DFT results

At the r2SCAN level, Cd3Zn3S5Se (space group P3m1) shows a hole eff. mass (directional harmonic avg.) of 0.424 m₀.
At the HSE06 level, CuAl2AsS2 (space group I-4m2) shows a computed minimum vertical band gap of 2.024 eV.
At the MACE-MPA-0 (machine-learned potential) level, Ga<sub>2</sub>MnV (space group F-43m) (remark: doubtful: the cell is unstable against strain in DFT) shows a C<sub>11</sub> of 49.93 GPa, a C<sub>12</sub> of 102.6 GPa and a C<sub>44</sub> of 11.51 GPa.
According to HSE06, Cu2ZnSiS2Te2 (space group C2) (+1.5% biaxial strain in the (001) plane, other dimensions held) has a ⟨d<sub>NN</sub>⟩ of 2.345 Å, a min. Si–1NN distance of 2.181 Å and a longest Si bond length in the first coordination shell of 2.181 Å.
At the HSE12s level, ordered Sr<sub>2</sub>In<sub>0.5</sub>Ga<sub>2.5</sub>Si (space group Imm2) shows a computed electronic band gap of 0.00 eV.
At the PET-OMat-S+D3(BJ) (machine-learned potential) level, LiO (space group C2/m) (-1.2% uniaxial deformation along [010]) shows an average κ<sub>L</sub> at 300 K of 15.36 W/m-K and a κ<sub>l</sub>,avg (300 K, no isotope scattering) of 15.51 W/m-K.
According to PET-MAD-S 1.6 (machine-learned potential), Ga<sub>5</sub>N<sub>2</sub>Sb<sub>3</sub> (space group R3m) (remark: without LO-TO splitting) has a top zone-centre optical mode of 631 cm-1.
According to PET-MAD-S 1.6 (machine-learned potential), Al<sub>3</sub>RhLa<sub>3</sub>Ge<sub>2</sub> (space group P-62m) has a shear modulus (VRH average) of 40.00 GPa, a Hill-averaged Young's modulus of 100.3 GPa, a C<sub>11</sub> of 93.59 GPa, a C<sub>12</sub> of 40.27 GPa, a C<sub>13</sub> of 53.71 GPa and a C<sub>33</sub> of 148.4 GPa.
At the HSE06 level, MoPd3 (space group Pmm2) shows a computed electronic band gap of 0.00 eV.
According to HSE06, AuTa<sub>2</sub> (space group Fmmm) (cell parameters taken from Ta<sub>2</sub>Pd) (remark: without LO-TO splitting) has a top zone-centre optical mode of 204 cm-1.
According to GW (G0W0 from r2SCAN), ordered Ge<sub>0.5</sub>Si<sub>2.5</sub>N<sub>4</sub> (space group F-43m) has a computed electronic band gap of 5.12 eV.
According to LDA, AlZn<sub>2</sub>LiO<sub>4</sub> (space group I-42m) (remark: doubtful: it includes the strain energy of another functional's geometry) has a formation energy per atom of -2.33 eV per atom.
According to PBEsol, AgLa<sub>3</sub> (space group P4/mmm) has a compression modulus of 34 GPa.
According to HSE03, RbCuTe (space group P63/mmc) has a computed minimum vertical band gap of 1.331 eV.
According to PET-OMAD-S (machine-learned potential), ordered Ga<sub>0.5</sub>Al<sub>0.5</sub>Sb (space group P-4m2) has a shear modulus (VRH average) of 27.83 GPa, a Hill-averaged Young's modulus of 69.99 GPa, a C<sub>11</sub> of 90.65 GPa, a C<sub>12</sub> of 17.57 GPa, a C<sub>13</sub> of 35.63 GPa and a C<sub>33</sub> of 73.45 GPa.
According to HSE06, CuTiB (space group P-3m1) (remark: doubtful: it includes the strain energy of another functional's geometry) has a formation energy per atom of -0.49 eV per atom.
At the GAM level, Ta<sub>2</sub>O<sub>5</sub> (space group Pmmn) (-3% uniaxial deformation along [010]) shows an energy difference ΔE with respect to the unstrained lattice of 8.526 meV/atom and a uniaxial stress (tension positive) of -6.255 GPa.
At the HISS level, In4GaPAs4 (space group R3m) shows an average electron effective mass of 0.06 m₀.
According to PBEsol, Sn<sub>2</sub>V<sub>5</sub>Zr (space group P-4m2) has a wavenumber of the lowest-lying optical phonon at the Brillouin zone centre (negative if imaginary) of 87.75 cm-1.
According to HSE06, Rb2PdS2 (space group Immm) has a computed minimum vertical band gap of 2.811 eV.
According to LDA, Mg2CuInS4 (space group I-42m) (remark: doubtful) has a hole eff. mass (directional harmonic avg.) of 0.581 m₀.
According to PET-MAD-S 1.6 (machine-learned potential), BaSr3Ni4Si4 (space group I4mm) (at 3 GPa) has a wavenumber of the lowest-lying optical phonon at the Brillouin zone centre (negative if imaginary) of 91.70 cm-1.
According to LDA, IrSF (space group P3m1) has a wavenumber of the lowest-lying optical phonon at the Brillouin zone centre (negative if imaginary) of 252.1 cm-1.
At the PBEsol level, Al<sub>2</sub>CaTe<sub>4</sub> (space group Cccm) shows a hole eff. mass (directional harmonic avg.) of 0.439 m₀, a shear modulus (VRH average) of 16.76 GPa, a Hill-averaged Young's modulus of 42.35 GPa, a ν<sub>VRH</sub> of 0.263 and an aggregate compressional wave velocity V<sub>P</sub> of 3.327 km/s.